DFT results

| formula | symmetry | theory | ΔE_mix vs. F-43m LiVOsSn and F-43m LiVOsPb [meV/atom] |
|---|---|---|---|
| Li4V4Os4SnPb3 | P-43m | HSE06 | 0.175 |